Calculated properties

ordered Na<sub>0.5</sub>Li<sub>0.5</sub>CaTlSn (space group P-4m2) | PBEsol | energy of mixing from NaCaTlSn and LiCaTlSn in the F-43m structure: 1.145 meV/atom